DFT results

We ran TASK on an O monovacancy near the interface of HfO2-capped, In-terminated InP(001) (2.1 Å into the amorphous HfO2 from interface 1, the upper cation-terminated (001) face of InP against HfO2, at a site bonded to 3 Hf) (remark: one site in one model; one charge is only metastable; includes a wider rearrangement of the stack; not converged with the cell's size; a lower structure may be missing; the same calculation in HSE06 missed its lab check) and found that its transition level above valence band of InP (+2/+1) is 4.19 eV. We ran HSE06 on a near-interface V_P at the Al2O3/InP(001) interface, In-terminated (7.9 Å into the InP from interface 2, the lower cation-terminated (001) face of InP against Al2O3, at a site bonded to 4 In) (remark: one site in one model; a metastable level; this method missed its lab check) and found that its transition level above valence band of InP (+3/+2) is 0.49 eV, its transition level below conduction band of InP (+3/+2) is 0.83 eV, its transition level above valence band of amorphous Al2O3 (+3/+2) is 1.73 eV, its transition level below conduction band of amorphous Al2O3 (+3/+2) is 3.71 eV, its transition level above valence band of InP (+2/+1) is 0.16 eV and its transition level below conduction band of InP (+2/+1) is 1.16 eV. When Ga on As's site near the interface of pseudomorphic In0.5Ga0.5As on InP(001) (1.0 Å into the In0.5Ga0.5As from interface 1, at a site bonded to 1 Ga + 3 In) is calculated with HSE06 (remark: one site in one model; one charge is only metastable; not converged with the cell's size; this method missed its lab check), the transition level above valence band of InP (+1/0) is 0.37 eV and the transition level below conduction band of InP (+1/0) is 0.95 eV.